DFT results

At the r2SCAN level, chromatite (CaCrO$_4$) shows an E$_{form}$ of -2.47 eV per atom. In experiments on CaCrO4 (I41/amd), the formation enthalpy is -1379 kJ/mol (298.15 K).
According to PBEsol, Li$_3$Ag (Pm$\bar{3}$m, No. 221) has an E$_{form}$ of -0.12 eV per atom.
At the LAK level, CdHgSTe (P3m1) (remark: doubtful: it includes the strain energy of another functional's geometry) shows an E$_{form}$ of -0.30 eV per atom.
At the LAK level, Al3GaO6 (Cm) (remark: doubtful: it includes the strain energy of another functional's geometry) shows an E$_{form}$ of -3.04 eV per atom.
According to r2SCAN, Ti$_2$VMoSi$_8$ (C222, No. 21) has an E$_{form}$ of -0.47 eV per atom.
According to r2SCAN, TaVN$_2$ (Amm2, No. 38) has an E$_{form}$ of -1.33 eV per atom.
At the r2SCAN level, Pb$_2$HfZrS$_6$ (Pmc2$_1$, No. 26) (remark: doubtful: it includes the strain energy of another functional's geometry) shows an E$_{form}$ of -1.36 eV per atom.
At the SevenNet-0+D3(BJ) (machine-learned potential) level, Rb$_2$Sn$_2$O$_3$ (R$\bar{3}$m, No. 166) shows an E$_{form}$ of -1.53 eV per atom.
According to PBE, PtPd3Si3Ge (Cc) (remark: doubtful: it includes the strain energy of another functional's geometry) has an E$_{form}$ of -0.53 eV per atom.
According to PET-MAD-S 1.6+D3(BJ) (machine-learned potential), In5As4Sb (I-4m2) has an E$_{form}$ of -0.32 eV per atom.
At the SCAN level, Ta$_2$NbCr$_3$N$_6$ (P31m, No. 157) (remark: doubtful: it includes the strain energy of another functional's geometry) shows an E$_{form}$ of -0.75 eV per atom.
According to LDA, Ga$_4$TeSe$_2$S (P3m1, No. 156) (remark: doubtful: it includes the strain energy of another functional's geometry) has an E$_{form}$ of -0.48 eV per atom.
At the PBEsol level, Sc2GeSiO7 (Cm) shows an E$_{form}$ of -2.92 eV per atom.
According to r2SCAN+rVV10, Rb$_3$Cr$_2$Cl$_9$ (P6$_3$/mmc, No. 194) has an E$_{form}$ of -1.97 eV per atom.
At the r2SCAN+rVV10 level, PtS$_2$ (P$\bar{3}$m1, No. 164) (remark: doubtful: it includes the strain energy of another functional's geometry) shows an E$_{form}$ of -0.50 eV per atom. As measured, it has a formation enthalpy of -26 kcal/mol (298 K).
At the PBEsol level, Al3InP4 (P-43m) shows an E$_{form}$ of -0.48 eV per atom.